Calculated properties

Ta substituting for Cu at the Σ5 (310)[001] symmetric tilt grain boundary in fcc Cu, one Ta atom per 0.20 nm² of boundary, pulled along its normal at 0 K with the lateral lattice held, 40-site bicrystal 3.6 Å across at its narrowest with boundaries 12 Å apart, strain counted from the clean bicrystal's length, tension positive; r²SCAN; normal stress under 18% tensile strain: 20.9 GPa; normal stress under 21% tensile strain: 22.0 GPa; normal stress under 22.5% tensile strain: 22.3 GPa